Calculated properties

| Crystal | Symmetry | System | Theory | Remark | Result |
|---|---|---|---|---|---|
| Ca2Ir4InGe3 | C222 | - | optB88-vdW | - | density of states within about 0.4 eV of the Fermi level 0.427 states/eV per atom |
| Al5P2Sb3 | Imm2 | - | rSCAN | - | calculated band gap 0.97 eV |
| MgH2OCl2(001) surface | No. 62 | film thickness 11.3 Å | HSE | - | ionization potential 6.30 eV |
| Al3PtRu2 | No. 65 | - | PET-OMat-S (machine-learned potential) | - | volume 13.8 Å³/atom |
| Sn4TiS5Se5 | - | neutral Se vacancy (V_Se) (site 1 of 5) in a sheet, calculated in a cell of 30 atoms | HSE | - | electron affinity 5.01 eV |
| AuRb4I2Cl | No. 10 | - | GW (G₀W₀@PBEsol) | - | calculated widest gap near the Fermi level 5.385 eV; calculated gap between filled and empty levels 5.385 eV |
| Rh3Ir | No. 221 | Au at the Rh position (Au_Rh), 1/24 substitution | GGA-PBEsol | - | density of states within about 0.4 eV of the Fermi level 1.251 states/eV per atom |
| Mg3La3Au2In | P-62m | (10-10) surface, 6.5 Å film | MACE-MPA-0 (machine-learned potential) | - | surface energy 0.83 J/m2 |
| Zn6Au3La2 | No. 157 | neutral La vacancy (V_La), calculated in a cell of 33 atoms | HISS | - | density of states within about 0.4 eV of the Fermi level 0.447 states/eV per atom |
| Cu2Al | - | (10-10) film, about 11 Å thick ({211} on the underlying cubic axes), with Pt for the outermost Al | r²SCAN | - | calculated band gap 0.00 eV |
| Sc2SbS | No. 62 | - | r²SCAN | - | lattice constant a 6.703 Å; lattice constant b 4.001 Å; lattice constant c 13.23 Å; density 4.563 g/cm³; mean distance to the nearest neighbour 2.649 Å; shortest distance between two atoms 2.531 Å |
| GaScCa | No. 129 | neutral interstitial N (N_i), calculated in a cell of 24 atoms | r2SCAN+SOC | - | density of states within about 0.4 eV of the Fermi level 0.635 states/eV per atom |
| Ga6N2PAs3 | P1 | C substituting for N (site 2 of 2), 1 in 4 | DFT-LDA | doubtful: it includes the strain energy of another functional's geometry | substitution energy 2.12 eV |
| GaMg | No. 2 | - | DFT-LDA | - | density of states within about 0.4 eV of the Fermi level 0.312 states/eV per atom |
| Sn4In2CuAu | No. 156 | neutral antisite In on the Au sublattice (In_Au), 32-atom host supercell, chemical potentials taken from the elemental phases | SG4 | doubtful: it includes the strain energy of another functional's geometry | formation energy 0.55 eV |
| iron monoboride | No. 63 | Si at the Fe position (Si_Fe), 1/12 substitution | HSE | - | density of states within about 0.4 eV of the Fermi level 0.223 states/eV per atom; spin polarisation near the Fermi level -14.46 %; net spin moment of the cell 28.91 μB; largest spin moment on one atom 2.949 μB |
| Al2PdPtCa | No. 129 | - | SOGGA | - | density of states within about 0.4 eV of the Fermi level 0.484 states/eV per atom |
| Al3Sc9O2 | No. 164 | - | vdW-DF3-opt2 | - | density of states within about 0.4 eV of the Fermi level 0.868 states/eV per atom |
| lanthanum yttrium oxide(10-11) surface | No. 191 | film thickness 12.1 Å | HSE12 | - | ionization potential 5.03 eV |
| Pd2In3Pb | Fmm2 | - | r²SCAN | - | volume 21.2 Å³/atom |
| AuCo2Hf5 | No. 140 | neutral antisite Au on the Co sublattice (Au_Co), 32-atom host supercell, chemical potentials taken from the elemental phases | SevenNet-l3i5 (machine-learned potential) | - | formation energy 0.23 eV |
| osmium ditelluride(010) surface | No. 58 | film thickness 12.8 Å | HSE | - | electron affinity 4.77 eV |
| TiNb2Ru3 | P4/mmm | (110) surface, 8.6 Å film | r²SCAN | - | density of states within about 0.2 eV of the Fermi level 0.742 states/eV per atom |
| MoW3C4 | - | slab model of the (100) surface, thickness ≈ 7 Å, indexed as {11-20} in the underlying hexagonal cell, Nb substituted for the outermost Mo | r²SCAN | - | calculated band gap 0.00 eV |